DFT results

Within DD-RSH-CAM, orthorhombic Ca2InPN4 (#31) is found to have a calculated band gap of 2.65 eV.
Cd3ZnS4 (P3m1) was studied in DFT (PBEsol), where its calculated band gap equals 1.17 eV.